First-principles data

TaSBr (Imm2), (001) surface by the study of adsorption in HSE06+D4 (starting from r2SCAN's structures) => adsorption energy E_ads of CO calculated using HSE06 with the D4 dispersion correction -1.26 eV
monoclinic Cd2P3Cl (C2/c), (110) face by the study of adsorption in HSE06+D4 (starting from r2SCAN+rVV10's structures) => adsorption energy E_ads of CO calculated using HSE06 with the D4 dispersion correction -0.43 eV